Simulation summary

formula; space group; case; functional; result; experimental value
Ti2SrSi2; P-3m1; -; PET-OMat-S (machine-learned potential); elastic tensor component C44 28.70 GPa; -
full-Heusler Pd2LiGe; -; -; DFT (r2SCAN); average volume per atom 14 Å^3/atom; -
PbTe; -; two-dimensional crystal; DFT-PBEsol; VBM depth below vacuum 4.5 eV; -
zinc-blende BP; F-43m; -3% biaxial strain in the (111) plane; DFT-PBEsol; "min. optical phonon freq. at Γ (imag. as negative) 832.5 cm-1; one-third of the trace of the high-frequency dielectric tensor 9.370; directionally averaged long-wavelength refractive index 3.061; optical birefringence (extraordinary minus ordinary) 0.056"; "unstrained BP (F-43m): refractive index = 3.25 (at 589 nm); unstrained BP (zincblende, F-43m): electronic permittivity = 8.6"
BiTiSc2O6; R3; -; MACE-MPA-0 (machine-learned potential); average volume per atom 13 Å^3/atom; -
AuCu3-type Ga3Lu; -; +4.5% uniaxial deformation along [111]; BLYP; min. optical phonon freq. at Γ (imag. as negative) 86.10 cm-1; -
ordered CuS0.5Te0.25Se0.25; P-6m2; -; DFT-PBE; density of electronic states g(E) within roughly 0.2 eV on either side of the Fermi level 0.689 states/eV per atom; -
nickeline (NiAs); -; -; DFT-PBEsol; "density of electronic states g(E) within roughly 0.2 eV on either side of the Fermi level 0.562 states/eV per atom; melting point 1156 K"; melting point = 967 °C (hexagonal)